Compound & Space group & Method & Formation energy [eV per atom] & observed \\
\hline
AlZnNaN$_2$ & P4$_2$/m & r2SCANh & -0.51 & - \\
KNH$_7$B & R3m & GGA-PBE & -0.34 & - \\
Co$_2$PaSi$_2$ & I4/mmm & r²SCAN & -0.71 & - \\
Ni2BeGaGe & P3m1 & GGA-PBEsol & -0.37 & - \\
CaRb$_2$Si$_4$ & P2$_1$/m & r²SCAN & -0.23 & - \\
Al$_2$Ru$_2$La & I4/mmm & r²SCAN & -0.50 & - \\
K2Mn3S4 & P2/c & GGA-PBE & -0.94 & - \\
Y$_2$Li$_3$AsP$_2$ & R3m & r²SCAN & -1.33 & - \\
Cr$_5$MgSeS$_7$ & R3m & r²SCAN & -1.08 & - \\
LuAcS3 & Pnma & r²SCAN & -2.48 & - \\
MoLi$_3$Cl$_6$ & R3m & r2SCAN+D4 & -1.72 & - \\
WMnCo$_2$O$_6$ & R3 & r2SCAN+U & -1.81 & - \\
BiF3 & P63/mmc & r²SCAN & -2.57 & BiF3 (phase not stated): formation enthalpy = -910.8 kJ/mol, or -2.36 eV/atom (298 K) \\
PdI2Br & Fddd & r2SCAN+rVV10 & -0.25 & - \\
Sn$_2$K$_2$Se$_5$ & C2/c & r2SCAN+rVV10 & -0.86 & - \\
Cu$_3$CaO$_4$ & Pm$\bar{3}$n & GGA-PBE & -1.19 & - \\